Relaxed structures from a DFT study of the gas-phase reaction RuO4 + Si(OH)(NH2)3 → RuO3(OSi(NH2)3)(OH); second reactant: a molecular model of a silanol on nitride, surface modeled: silicon nitride

They can include metastable forms and fragments. Learned potentials proposed many of the starting structures.

A free molecule (7 H, 3 N, 5 O, 1 Ru and 1 Si atoms, singlet), relaxed in ωB97X-D3(BJ):
17
pbc="F F F"
Ru -0.05 0.039 2.01
N 0.052 1.269 -0.085
H -0.642 1.984 -0.253
H 0.98 1.672 -0.07
Si -0.149 -0.305 -0.859
N 0.96 -0.778 -2.049
H 0.899 -0.496 -3.013
H 1.774 -1.331 -1.841
N -1.706 -0.28 -1.548
H -2.482 0.046 -0.99
H -1.984 -1.051 -2.136
O 0.149 -1.204 0.484
O 1.837 0.236 1.684
H 2.069 -0.539 1.15
O -0.04 -1.016 3.252
O -1.744 0.141 1.561
O 0.077 1.614 2.704

A free molecule (7 H, 3 N, 5 O, 1 Ru and 1 Si atoms, triplet), relaxed in ωB97X-D3(BJ):
17
pbc="F F F"
Ru -0.994 -0.417 2.063
N 1.474 1.096 -0.298
H 2.104 0.647 0.349
H 1.46 2.097 -0.177
Si 0.083 0.298 -0.869
N -0.665 1.227 -2.078
H -1.656 1.401 -2.067
H -0.219 1.493 -2.939
N 0.662 -1.3 -1.246
H -0.001 -1.946 -1.656
H 1.554 -1.381 -1.715
O -1.129 0.032 0.215
O 0.47 -1.472 1.587
H 0.522 -1.61 0.608
O -2.292 -1.329 2.39
O -1.302 1.337 2.273
O -0.071 -0.171 3.559

A free molecule (7 H, 3 N, 5 O, 1 Ru and 1 Si atoms, singlet), relaxed in ωB97X-D3(BJ):
17
pbc="F F F"
Ru -0.979 -0.38 2.084
N 1.46 1.09 -0.271
H 2.097 0.637 0.367
H 1.443 2.09 -0.146
Si 0.082 0.287 -0.868
N -0.668 1.232 -2.064
H -1.66 1.401 -2.048
H -0.231 1.487 -2.933
N 0.679 -1.297 -1.27
H 0.026 -1.944 -1.692
H 1.578 -1.366 -1.727
O -1.128 -0.017 0.207
O 0.461 -1.471 1.586
H 0.489 -1.62 0.61
O -2.29 -1.265 2.439
O -1.331 1.36 2.172
O -0.026 -0.225 3.553
